formula  system  functional  remark  reactive adsorption energy from the gas (negative if exothermic) [eV]
SiH₄ on clean Ta(110)  coverage 0.81 per nm², reacted: split into SiH (on Ta) and 3 × H (on Ta), 3 Si-H bonds opened  RPBE  the same calculation in r2SCAN+rVV10 missed its lab check  -3.50